DFT results

Calculations on a S dopant on a P site paired with a H interstitial defect in InP (charge 0, atom: In with 3 P at 2.55 Å and 1 S at 2.58 Å, 2.6 Å from the defect) with DFT (r2SCAN) yield an In Bader charge q (ground state) of 0.89 e and an In Bader charge variation ΔQ with respect to the perfect lattice of 0.07 e.
With DFT (r2SCAN), we obtain for an In dopant on an Al site in Ni2Al3 (P-3m1) (most favorable crystallographically distinct site) a QTAIM atomic charge q(In) of 0.02 e, a local magnetic moment on In of 0 μ_B, a relaxation volume of 6.7 Å³, a d_min(In-Ni) of 2.49 Å and a d_min(In-Al) of 2.77 Å.
Calculations on In on Ga's site next to Ti on Ga's site in β-Ga2O3 (C2/m) (charge +1, on the Ga site with 6 O at 1.94 to 2.07 Å, atom: In with 6 O at 2.06 to 2.22 Å, part of the defect) with DFT (r2SCAN) yield an In Bader charge q (ground state) of 1.98 e.
With r2SCAN on r2SCAN+rVV10 geometries, we obtain for an In atom (bonded to 3 N, and to O of the surface) of intact adsorbed In(NMe2)3 on amorphous InGaZnO4 surface at a coverage of 6.9 OH per nm² (adsorbate coverage of 0.86 per nm²) (remark: one small patch, and a learned potential made the glass; the surface is metastable, as it has a lower form) a ground-state q_Bader(In) of 1.64 e, a net Bader charge of the core-ionized indium atom, core-hole charge included of 2.00 e and a screening electrons gained by the adsorbate with the core hole (Bader count, which overstates charge transfer) of 0.23.
Calculations on cleavage through a sheet of In on Cu sites in the (100) plane of Cu (Fm-3m) (3.92 In per nm² or 1 per 4 primitive cells of the plane, neutral cell, cut between atomic planes 1.79 Å apart, with In in the crystal before cleaving) with DFT (r2SCAN) yield a QTAIM atomic charge q(In) of 0.42 e, a d_min(In-Cu) of 2.527 Å and a dilation normal to the plane of the sheet of 0.33 Å.
Calculations on an extra In atom in amorphous HfO2 (charge +3, mean over cells) with DFT (r2SCAN) (remark: a learned potential made the glass) yield a Bader charge of In in the initial state of the migration of 1.96 e, a N↑ − N↓ in the initial state of migration of 0.0 μ_B, a closest-atom distance from In at the starting site for migration of 2.04 Å and a strain energy of the amorphous host at the initial state of the hop of 4.03 eV.
Calculations on In on Hf's site next to In on Hf's site in monoclinic HfO2 (P21/c) (charge 0, atom: In with 6 O at 2.08 to 2.31 Å, part of the defect) with DFT (r2SCAN) yield an In Bader charge q (ground state) of 1.97 e.
With DFT (r2SCAN), we obtain for an In dopant on a Ta site in TiTaN2 (I41/amd) (ordered alloy) a QTAIM atomic charge q(In) of 1.75 e, a local magnetic moment on In of 0 μ_B, a relaxation volume of 5.3 Å³ and a d_min(In-N) of 2.20 Å.
With DFT (r2SCAN), we obtain for an In atom inserted into amorphous Zr2Al2O7 (charge state +3, ground-state site in each structural model, averaged over models) (remark: a learned potential made the glass) an electrons lost by In according to Bader charge analysis of 1.98 e and a total spin magnetic moment of 0.0 μ_B.
Calculations on an In dopant on a Ti site in Ti2AlC (P63/mmc) with DFT (r2SCAN) yield a QTAIM atomic charge q(In) of 0.21 e, a local magnetic moment on In of 0 μ_B, a relaxation volume of 5.3 Å³, a d_min(In-C) of 2.42 Å, a d_min(In-Al) of 2.85 Å and a d_min(In-Ti) of 3.08 Å.
Calculations on interstitial In diffusion in WN (Pm-3m) with DFT (r2SCAN) yield an indium Bader net charge in the minimum-energy state of 1.31 e, an In magnetic moment in the lowest-energy configuration of 0 μ_B, a relaxation volume in the lowest-energy state of 13.0 Å³ and a minimum In-N distance in the ground state of 2.13 Å.
With DFT (r2SCAN), we obtain for vacancy-assisted In migration in NiAl (Pm-3m) (starting from an In_Ni–V_Ni pair, whose minimum-energy arrangement puts In on the Al sublattice) an indium Bader net charge in the minimum-energy state of -0.05 e, an In magnetic moment in the lowest-energy configuration of 0 μ_B, a relaxation volume in the lowest-energy state of 10.1 Å³, a minimum In-Ni distance in the ground state of 2.54 Å and a minimum In-Al distance in the ground state of 2.76 Å.
Calculations on an In atom (in C2H6In; bonded to 2 C, and to 2 O of the surface) of the adsorbed product of the step O-H* + InMe3 → O-InMe2* + CH4 on (0001)-oriented crystalline SiO2 (α-quartz) with 9.7 geminal surface hydroxyls per nm² (adsorbate coverage of 0.70 per nm²) with r2SCAN on r2SCAN+rVV10 geometries (remark: the product may have lower forms) yield a ground-state q_Bader(In) of 1.41 e, a net Bader charge of the core-ionized indium atom, core-hole charge included of 1.83 e and a screening electrons gained by the adsorbate with the core hole (Bader count, which overstates charge transfer) of 0.18.
Calculations on a Te dopant on an As site paired with a vacant As site in CuAu-I ordered In0.5Ga0.5As (P-4m2) (In and Ga in alternate (001) planes (the real alloy is mostly random), charge 0, atom: In with 1 Ga at 2.71 Å, 2 As at 2.80 to 2.82 Å, 1 In at 2.94 Å and 1 Te at 3.43 Å, part of the defect) with DFT (r2SCAN) yield an In Bader charge q (ground state) of 0.43 e and an In Bader charge variation ΔQ with respect to the perfect lattice of -0.28 e.